Simulation summary

HSE06 gives an unsaturated bond on a Si atom bonded to three other Si atoms, close to the interface of HfO$_2$ on Si(001) (0.6 Å into the Si from interface 1, the upper (001) face of Si against HfO2, total charge 0, reaction: Si• + NH3 → Si-NH2 + H) (remark: one path at one site in one model; the bonds that change differ from those named; the released atom ends up bonded, not free; not checked against measurements) an energy of the transition state relative to the neutral dangling bond alone and NH3 in the gas of 1.69 eV.